Simulation summary

cubic elpasolite Cs2KInCl6(110) surface (d_slab = 15.4 Å) was studied in PBEsol, where its electron affinity equals 3.11 eV.